vacancy-compensated Mg-doped Pca2₁ Hf0.5Zr0.5O2, Mg on 3.12% of cation sites and vacancies on 1.56% of O sites, -1% biaxial strain relative to the polar phase's (111) plane, lowest-energy orientation for this phase, one Zr16Hf15MgO63 SQS cell; r²SCAN+rVV10; effective coordination number of Mg: 5.5; average bond length of Mg: 2.094 angstrom; effective coordination number of Hf: 6.7; average bond length of Hf: 2.122 angstrom; effective coordination number of Zr: 6.7; average bond length of Zr: 2.137 angstrom
the reaction AlH2(Me-amd)* → AlH(Me-amd)* + H* on Al/Ir-terminated IrAl(110), Me-amd: N,N'-dimethylacetamidinate; optB88-vdW//rev-vdW-DF2 (remark: the same calculation in rev-vdW-DF2 missed its lab check; a bond is so stretched that an adsorbate may be little more than its pieces); forward barrier Ea,fwd, referenced to the adsorbed reactant: 0.18 eV
cyclo[CH(SiI3)CHCHCHCH] on the Ni termination of δ-Ni2Si(100) (cell axes b < a < c); RPBE//rev-vdW-DF2 (remark: the same calculation in rev-vdW-DF2 missed its lab check); surface binding energy of the adsorbate, Eb (negative if bound): -0.63 eV; ΔEf [HI(g)/SiH4(g)/CH4(g)/H2(g) reference]: 4.25 eV
diamond cubic Si in Fd-3m, interstitial C; HSE06 (remark: a charge may not be stable; a lower state may be missing; this method missed its lab check); minimum stable charge state: -1 e
first intermediate in the aqueous cleavage of the Si-N bond of Si(OH)3-NHSiF3 (a cluster model of silicon nitride) by HF with H3O⁺, 3 further explicit waters, etchant at 1 mol/L, its parts already together, associative path; at this point: adduct; ωB97M-V/SMD//B3LYP-D4; Si-N WBO (bond to leaving group): 0.70; IAO charge on the central Si atom: 1.91 e; charge of the departing N atom in the intrinsic atomic orbital basis: -1.21 e; Wiberg bond index of the newly formed Si–F bond: 0.50
reaction CoCp(CO)2(g) + 5/2 H2(g) → Co(s) + CH3CHCH2(g) + C2H4(g) + 2 CO(g); r²SCAN+rVV10//rev-vdW-DF2 (remark: this method missed its lab check, putting depositions too far uphill); electronic energy of reaction: 0.70 eV; Gibbs reaction energy at 200 °C, all gases at 1 bar each: 0.21 eV; Gibbs reaction energy at 300 °C, all gases at 1 bar each: 0.05 eV; Gibbs reaction energy at 400 °C, all gases at 1 bar each: -0.10 eV
short-circuited W(110)/Pca2_1-Hf0.5Zr0.5O2(001)/W(110) heterostructure, 8 cation planes thick, ordered alloy, bcc W strained to fit the film, abrupt single-domain model, polarization counted from cubic fluorite, with 1/2 O removed and 1/2 F added for each outermost cation at its top interface, polarized toward the top interface; r²SCAN+rVV10 (remark: not checked against measurements); P⊥ (E = 0, mid-film structure, vs. cubic fluorite): 57.6 μC/cm2; electric displacement D at the film center: 58.0 μC/cm2; perpendicular strain ε⊥ at the centre of the film, measured from bulk with the same in-plane lattice: -0.3 %; mean cation–anion relative polar displacement along the plane normal in the bulk: 0.29 angstrom
amorphous In2O3, O atom (neighbours In at 2.10 Å (which has 5 O), In at 2.21 Å (6 O), In at 2.21 Å (6 O); 2.48 Å from the defect) at an O vacancy (charge +2; the missing O was bonded to 3 In; nearest metals In at 2.5 Å, In at 2.7 Å, In at 2.8 Å, In at 2.9 Å and In at 3.6 Å); HSE06 ΔSCF on r²SCAN geometries (remark: not checked against measurements; a learned potential made the glass; without the cell's charged background, about 0.2 eV higher per unit of positive charge); O 1s chemical shift in binding energy, referenced to the average of all O sites in the defect-free film: -0.57 eV
amorphous 5:1:6 indium-gallium-zinc oxide, In atom (bonded to 6 O; to 5 O without the defect; 3.68 Å from the defect) at an O vacancy holding one H (charge -1; as H on metal; the missing O was bonded to 2 In and 2 Zn; nearest metals Zn at 2.0 Å, Zn at 2.1 Å, In at 2.1 Å, In at 2.3 Å and In at 3.7 Å); r2SCAN (remark: such values missed their lab check, which had only other elements; a learned potential made the glass; metals trap two of the electrons, and in HSE06 such forms are almost never as stable as charge +1; includes a lasting rearrangement of the glass); ¹¹⁵In nuclear quadrupole coupling constant (C_Q): -299 MHz; ηQ: 0.54
gaseous HfCp2H2, name: bis(cyclopentadienyl)dihydridohafnium; ωB97M-V//ωB97X-D3(BJ) (remark: not checked against measurements); vertical ionisation energy (VIE): 8.96 eV; adiabatic ionisation potential (AIP) for forming the rearranged cation: 6.88 eV; adiabatic electron affinity (EA_a): 0.20 eV; vertical detachment energy of the anion: 0.30 eV
an O vacancy near the interface of amorphous ZrO2 on amorphous SiO2, 0.3 Å into the amorphous ZrO2 from interface 1, total charge +1, reaction: H in the O vacancy → the vacancy + H on a nearby anion; r2SCAN (remark: one path at one site in one model; may include a change elsewhere in the stack; not checked against measurements); forward energy barrier: 2.09 eV; reverse activation energy: 0.12 eV; reaction energy: 1.98 eV
InGaZnO4 in P2/m, Hf on In's site, Ga and Zn ordered in rows, charge +1, on the In site with 6 O at 2.17 to 2.23 Å; r2SCAN; average partial charge from Bader analysis of 3 indium atoms 3.4 Å away from the defect center: 1.95 e; net atomic charge from Bader analysis for one O atom 5.0 Å from the center of the defect: -1.30 e; average partial charge from Bader analysis of 2 oxygen atoms 5.2 Å away from the defect center: -1.30 e; net atomic charge from Bader analysis for one Ga atom 5.3 Å from the center of the defect: 1.89 e
pristine (0001) facet of α-phase Al2O3, S atom (in SH; bonded to H, and to Al of the surface) of reacted H2S (split into SH (on Al) and H (on O)), adsorbed at an areal density of 0.73/nm²; HSE06 ΔSCF on r²SCAN+rVV10 geometries (remark: its lab check passed, but had no case like this; other products may be lower); S 2p3/2 BE (vs. E_vac of the adsorbate-free surface, one-point calibration to experiment): 166.94 eV
otherwise adsorbate-free InP(110) surface, reaction CH3* → CH3(g) (desorption of a radical) at a surface In atom, nothing adsorbed on one neighboring P, simulation cell of 1.47 nm²; r²SCAN+rVV10; length of the In-C bond before it breaks: 2.16 Å
Σ37 (743)[-111] symmetric tilt grain boundary in CsCl-type RhAl; RPBE (remark: not checked against measurements; the work of separation may be too high; may not be converged; may depend on the cell's size); W_sep (work of separation): 2.71 J m⁻²
a-InZnO (In:Zn = 1:2), Zn atom (bonded to 4 O at 1.97 to 2.04 Å) (the higher in coupling of 2 such), undefected host, quenched structure no. 2; LAK on r²SCAN geometries (remark: such values missed their lab check; a learned potential made the glass); C_Q(⁶⁷Zn): 10.4 MHz
H interstitial in amorphous In-Ga-Zn-O (In:Ga:Zn = 4:1:1), S2 (174-atom structural model); HSE06 (remark: a learned potential made the glass; the activation energy is too high, to judge by measurements); migration energy for long-range transport measured from the global-minimum site, charge state +1: 1.27 eV
SiH2Cl2 adsorbed on α-cristobalite SiO2(101) with a mixed termination of 2.4 trimethylsiloxy and 2.4 OH nm⁻², coverage 0.61 × 10¹⁴ cm⁻², molecular state; r²SCAN+rVV10 (remark: distant slab atoms move, so it may depend on the cell's size; one of several forms of this termination); closest-contact distance between adsorbate Si and surface O atoms not bonded to each other: 2.98 angstrom; largest Si-Cl bond length change upon adsorption: 0.032 angstrom; largest Si-H bond length change upon adsorption: -0.012 angstrom
Al-terminated RuAl(100) with one Ru atom 4.3 Å below the surface replaced by I; rev-vdW-DF2; height of I relative to the top atomic plane of the clean surface: -4.35 angstrom; distance of I from the ideal lattice position: 0.05 angstrom; nearest-neighbor I–Al distance: 2.78 angstrom; nearest-neighbor I–Ru distance: 2.83 angstrom; Bader charge of the iodine atom: -0.67 e; greatest distance moved by a host atom: 0.27 angstrom
the (20-21)[1-210] symmetric tilt grain boundary in hcp Ti; r2SCAN (remark: not checked against measurements; r2SCAN puts another bulk phase lower); separation energy per unit area with respect to the crystal's relaxed free surfaces: 3.67 J m⁻²
otherwise hydrogen-covered germanium (110) face, band of the antisymmetric deformation of SiH3 bonded to Si (2 modes per cell) at the reacting site after the step Si2H6(g) → Si2H5* + H* (at two bonded surface atoms (bare Ge and bare Ge)), lateral cell size 1.4 nm²; rev-vdW-DF2 (remark: the product may have lower forms); intensity-weighted ⟨ν̃_harm⟩: 904 cm⁻¹
a-InZnO (In:Zn = 1:3), Zn atom (bonded to 5 O; to 4 O without the defect; 3.34 Å from the defect) at an O vacancy (charge +2; the missing O was bonded to 2 In and 2 Zn; nearest metals In at 2.1 Å, Zn at 2.6 Å, Zn at 2.6 Å, In at 2.7 Å and Zn at 3.2 Å); r2SCAN (remark: such values missed their lab check; a learned potential made the glass; includes a lasting rearrangement of the glass); C_Q(⁶⁷Zn): 30.4 MHz; ηQ: 0.46
bare Mo(110) surface, C atom (bonded to H, 2 C and Co; one of 5 alike) of intact adsorbed CoCp(CO)2, adsorbed at an areal density of 0.89/nm²; PBEsol ΔSCF on r²SCAN+rVV10 geometries (remark: not checked against measurements); core-level C 1s binding-energy shift (relative to C bonded to H, 2 C and Co in gaseous CoCp(CO)2, after adding the adsorbate-free surface's work function): -1.60 eV
4H-SiC in P63mc, N on C's site, 4H polytype, hexagonal (h) C site, charge +1, no free-carrier scattering, 1e20 defects/cm³, averaged over directions; PBEsol (partly with r²SCAN force constants) + T-matrix and Boltzmann transport (remark: the same calculation in r2SCAN missed its lab check on dopants that give free carriers; the defect's scattering is probably a little low); reduction in lattice thermal conductivity at room temperature: 3.3 %; increase in inverse thermal conductivity at room temperature: 0.079 m K/kW